DFT results

HBr-modified a-InGaZnO₄ (0.9 HBr per nm² added to the bare surface), recoil ejection of Br from the surface, momentum imparted along the outward normal to the topmost atom, Br, held to the surface by 2 Br-Zn bonds, 1.16 nm² surface cell at 0 K / r2SCAN molecular dynamics (remark: not checked against measurements; the fragment may still share charge with the slab where its flight was stopped; a learned potential made the glass) / outward E_kin of Br after escape (estimate for 4.507 eV recoil) 0.16 eV